Calculations on Pd at the fcc Cu Σ7(111) twist grain boundary (areal solute density 1/1.16 nm⁻²) with RPBE (remark: only its sign in r2SCAN was checked against measurements) yield a Rice-Wang change in cleavage work per impurity atom (negative when embrittling), impurity at its minimum-energy site on either cleaved surface of -0.15 eV.
Calculations on calcium at the [1-10] tilt Σ3 (112) symmetric coincidence-site-lattice grain boundary in BCC Mo (areal solute density 1/0.73 nm⁻²) with RPBE (remark: only its sign in r2SCAN was checked against measurements) yield a Rice-Wang embrittlement energy per solute atom, signed negative for embrittlers and positive for cohesion enhancers, solute not redistributed after cleavage of -3.37 eV.
With RPBE, we obtain for Al substituting for Ni at the coincidence interface of Pnma NiSi(010) with Ta-terminated WC-type TaN(0001) (area per solute 1.42 nm², supercell with 5:19 surface cells, rotation angle 7.4°, in-plane strains in TaN of 3.5% and -3%) (remark: the same calculation in r2SCAN missed its lab check; an idealized interface, with no sites tried inside the TaN; the conductor would break within itself first) a change in Griffith work of interfacial separation per solute atom (Rice-Wang, negative if embrittling), solute on the NiSi fracture surface of -0.42 eV.
With RPBE, we obtain for Sb substituting for Si at the coincidence NiSi2–TiN interface (Si-terminated NiSi2(111), N-terminated TiN(111)) (area per solute 0.88 nm², supercell with 7:12 surface cells, rotation angle 10.9°, in-plane strains in TiN of -2.8% and -2.8%) (remark: the same calculation in r2SCAN missed its lab check; an idealized interface, with no sites tried inside the TiN; the fracture surfaces are metastable; the conductor would break within itself first) a change in Griffith work of interfacial separation per solute atom (Rice-Wang, negative if embrittling), solute on the TiN fracture surface of -1.54 eV.
Calculations on Mn at the coincidence boundary between Ru (0001) and WC-prototype TaN (0001) terminated by N (area per solute 1.01 nm², supercell with 16:13 surface cells, rotation angle 13.9°, in-plane strains in TaN of 2.2% and 2.2%) with r2SCAN (remark: this method missed its lab check; an idealized interface, with no sites tried inside the TaN; the fracture surfaces are metastable) yield a change in Griffith work of interfacial separation per solute atom (Rice-Wang, negative if embrittling), solute on the TaN fracture surface of -0.38 eV and a ΔW_sep (solute on the TaN fracture surface) of -0.06 J m⁻².
With RPBE, we obtain for In segregant at the Ti-terminated Rh(111)/TiN(111) coincidence interface (area per solute 1.00 nm², supercell with 16:13 surface cells, rotation angle 13.9°, in-plane strains in TiN of -0.4% and -0.4%) (remark: the same calculation in r2SCAN missed its lab check; an idealized interface, with no sites tried inside the TiN; the conductor would break within itself first) a Rice-Wang ΔW_sep per solute, solute retained on the cleaved Rh surface (< 0 embrittling) of -1.08 eV.
With PBEsol, we obtain for Nb substituting for Rh at the Σ3 (111)[1-10] symmetric tilt grain boundary in CsCl-type RhAl (one solute atom per 0.61 nm²) (remark: not checked against measurements; the fracture surfaces are metastable) a Rice-Wang change in cleavage work per impurity atom (negative when embrittling), impurity at its minimum-energy site on either cleaved surface of -0.20 eV.
Calculations on Ar at the Cu(111)/Ru(0001) coincidence interface (interfacial solute density of one atom per 0.72 nm², 13:12 surface cells in coincidence at 16.1°, ruthenium layer strained by -2.7% and -2.7%) with PBEsol (remark: the same calculation in r2SCAN missed its lab check; an idealized interface, with no sites tried inside the Ru; the conductor would break within itself first) yield a Rice-Wang ΔW_sep per solute, solute retained on the cleaved Ru surface (< 0 embrittling) of -5.33 eV.